DFT results

[HSE06@PBE] Al4GeO8 (C2/m, No. 12): calculated widest gap near the Fermi level = 5.912 eV, calculated gap between filled and empty levels = 5.912 eV
[PBEsol] NbWSi4 (Cmmm, No. 65), neutral Nb-on-W antisite defect (NbW), 36-atom supercell: density of states within about 0.4 eV of the Fermi level = 0.266 states/eV per atom